Computed values

r2SCAN+rVV10 predicts that Ga incorporated on the Zn sublattice (Ga_{Zn}) (site 4 of 5) in MgHg₂Zn₅S₈ (magnesium mercury zinc sulfide) [P3m1] (substituted fraction x = 1/15) has a substitution energy of 1.38 eV.